## orthorhombic Ag<sub>2</sub>SiSe<sub>3</sub> in Cmc2<sub>1</sub>
r2SCAN+rVV10 and r2SCAN results
highest transverse thin-film piezoelectric coefficient e<sub>31</sub>,f: 0.21 C/m²
maximum piezoelectric energy-harvesting figure of merit (FOM): 0.5 GPa

## tetragonal Fe<sub>2</sub>MnF<sub>8</sub> in I-42m
r2SCAN+U and HSE06 results
highest transverse thin-film piezoelectric coefficient e<sub>31</sub>,f: 3.56 C/m²
maximum piezoelectric energy-harvesting figure of merit (FOM): 51.0 GPa